First-principles data

dissociation of adsorbed C2H4 into adsorbed CH2CH and H on CH3C-precovered Ir(111) (3.9 CH3C per nm²), surface cell area 1.03 nm² by optB88-vdW//rev-vdW-DF2 (remark: the same calculation in rev-vdW-DF2 missed its lab check on clean surfaces' barriers) -> activation barrier from the adsorbed reactant 0.58 eV, reverse activation barrier from the separately adsorbed products 0.63 eV, energy of the transition state less that on the clean surface, both relative to the gas 0.42 eV
amorphous In-Ga-O with In:Ga = 1:5, O atom (bonded to 1 In and 2 Ga; 2.74 Å from the defect) at an O vacancy (charge +2; the missing O was bonded to 1 In and 3 Ga; nearest metals In at 2.0 Å, Ga at 2.2 Å, Ga at 2.4 Å, Ga at 2.8 Å and Ga at 3.3 Å) by LAK on r2SCAN geometries (remark: such values missed their lab check; a learned potential made the glass; includes a lasting rearrangement of the glass) -> quadrupole coupling C_Q of ¹⁷O 4.81 MHz
polar dissociation of an isolated SnF2(NH2) molecule to SnF2⁻ and NH2⁺ by electron impact by B2GP-PLYP-D3(BJ)//ωB97X-D3(BJ) (remark: not checked against measurements) -> thermochemical threshold energy at 0 K 11.00 eV
Au (single atom) / free-standing pristine 1L GaS by HSE06+rVV10 on r2SCAN+rVV10 geometries (remark: the same calculation in r2SCAN+rVV10 missed its lab check) -> binding energy (at its deepest site, against the free atom, positive if bound) 1.26 eV, energy relative to the free atom (at the transition state for passing through) 0.33 eV
rutile-structured TiO2, pseudomorphic (100) film on MoO2, C2 symmetry, referred to the ideal rutile axes by PBEsol on r2SCAN+rVV10 geometries (remark: not checked against measurements) -> mean Born effective charge of Ti along a 5.42 e, mean Born effective charge of Ti along b 5.93 e, mean Born effective charge of Ti along c 7.60 e, mean Born effective charge of O along a -2.71 e, mean Born effective charge of O along b -2.96 e, mean Born effective charge of O along c -3.80 e
Si-for-Al substitution at the CSL interface of Al3Sc(111) and WC-type TaN(0001) (Ta-terminated), area per solute 0.87 nm², supercell with 1:4 surface cells, rotation angle 0°, in-plane strains in TaN of -1.6% and -1.6% by RPBE (remark: the same calculation in r2SCAN missed its lab check; an idealized interface, with no sites tried inside the TaN; the conductor would break within itself first) -> Rice-Wang change in the work of separation per solute atom (negative if embrittling) (solute on the Al3Sc fracture surface) -0.21 eV
reaction Sc(cyclo[CCHCHCHCH])(Me-amd)(Cp)* → Sc(Me-amd)(Cp)* + cyclo[CCHCHCHCH]* on Al/Sc-terminated Al3Sc(111), Me-amd: N,N'-dimethylacetamidinate by optB88-vdW//rev-vdW-DF2 (remark: this method puts whole depositions too far uphill) -> reaction energy (each species adsorbed separately) 0.11 eV
gaseous WCl5(NCMe)⁺, singlet, cation of: (acetonitrile)pentachlorotungsten by ωB97X-D3(BJ) -> Hirshfeld charge on the W atom 0.63 e, least positive Hirshfeld charge on one Cl atom -0.01 e, most positive Hirshfeld charge on one Cl atom 0.08 e, Hirshfeld charge on the acetonitrile ligand 0.33 e